Q: What does r²SCAN give for diffusion of interstitial O in Ir (iridium) (No. 225) (highest-energy TS for 3D migration, O neighbors: 6 Ir)?
A: The shortest O-Ir interatomic distance is 1.92 Å, the d(O–nearest ideal Ir site) is 1.64 Å and the jump length λ of the oxygen atom is 1.27 Å.